Formula, Symmetry, System, Functional, Result, expt.
alpha-Ta2C, P-3m1, -1% biaxial strain in the (0001) plane, WC, density of states within about 0.2 eV of the Fermi level 0.228 states/eV per atom, -
cubic Ru, Fm-3m, -, PBE, density 12.16 g/cm³; mean distance to the nearest neighbour 2.693 Å; lattice constant a 3.808 Å; mean distance from the Ru site to its 12 nearest neighbours 2.693 Å, Ru (P63/mmc): density = 12.45 g/cm³ (wrought metal)